* h-boron nitride, pair made of substitutional magnesium on the boron site and substitutional magnesium on the boron site, at the measured lattice, charge -1, spin 1/2, about C1 symmetry, nucleus: N with 3 B at 1.42 to 1.47 Å, 2.45 Å from the atom with the most spin: r²SCAN on HSE06 geometries (remark: this charge is never the stable one) C_Q(¹⁴N) 0.41 MHz, Voronoi atomic spin population ρ 0.031 electrons
* wurtzite aluminum nitride (P63mc), pair made of substitutional zinc on the aluminum site and substitutional zinc on the aluminum site, charge 0, spin 1, about Cs symmetry, nucleus: N with 3 Al at 1.85 to 1.89 Å and 1 Zn at 1.97 Å, 3.24 Å from the atom with the most spin, mean of 2 alike: r²SCAN on HSE06 geometries (remark: sensitive to the k-mesh) C_Q(¹⁴N) 1.02 MHz, Voronoi atomic spin population ρ 0.068 electrons